DFT results

We ran r2SCAN on vacancy-mediated migration of iron in TaN (#187) (replacing tantalum, with a tantalum-site vacancy as its partner) and found that its iron Bader net charge in the minimum-energy state is 0.83 e, its magnetic moment of the iron atom in the minimum-energy configuration is 2.86 μB, its defect relaxation volume in the ground state is -6.8 Å^3, its nearest iron-nitrogen separation in the lowest-energy state is 2.26 Å and its nearest iron-tantalum separation in the lowest-energy state is 2.80 Å.